crystal & space group & functional & volume [Å³ per atom] \\
\hline
BaVO2H & P4/mmm & DFT-r2SCAN & 12.5 \\